{"formula": "Pb2TiVO6", "sg": "Pmm2", "xc": "r2SCAN+U", "theoretical density [g/cm^3]": 7.51, "energy relative to competing phases [meV per atom]": 2}